First-principles data

compound; space group; system; method; remark; calculated band gap [eV]; measured
hexagonal FeGa6Ge2; P-62m, hexagonal; -; HSE06; -; 0.00; -
ZnGeO3; Pnma; -; TASK; -; 3.59; -
monoclinic FrCsAu6Se4; C2/m, monoclinic; +1.6% biaxial strain in the (010) plane; r2SCAN; doubtful: it relaxed to a cell whose proportions differ from the given one's by over 8%; 2.27; -
In2Si2O7; Fd-3m; -1% biaxial strain in the (001) plane; revM06; -; 6.01; -
tetragonal La5Cd2Sn; I4/mcm, tetragonal; -; r2SCAN+D3(BJ)+SOC; -; 0.00; -
MgIrF6; R-3; -; TM; doubtful: the gap is so narrow that the bands may be crossed or inverted; 0.09; -
Mg2Hg2S3Te; R3m; -; r2SCAN-L; doubtful: the gap is so narrow that the bands may be crossed or inverted; 0.06; -
orthorhombic MoN; Pnma, orthorhombic; -; PBEsol+DMFT; -; 0.00; MoN (hexagonal, ordered, P63mc): band gap = 0 eV (a metal, no gap)
monoclinic C2H6Zn; P2_1/c, monoclinic; -; LDA; -; 4.14; -
tetragonal BaBiSe2F; P4/nmm, tetragonal; -; SCAN+rVV10; -; 0.67; -
cubic KBaHgSb; P-43m, cubic; -; HSE06; -; 1.26; -
trigonal Cs2ReF6; P-3m1, trigonal; +1.5% biaxial strain in the (0001) plane; r2SCAN; -; 2.62; -
orthorhombic BiSbOS2; Cmc2_1, orthorhombic; -; HSE06; -; 1.52; -
rhombohedral MnPd7; R-3m, rhombohedral; -; r2SCAN; -; 0.00; -
orthorhombic Hf4TiW; Amm2, orthorhombic; -; HSE06; -; 0.00; -
orthorhombic Zr4NiPd3P4; Fmm2, orthorhombic; -; SOGGA11; -; 0.00; -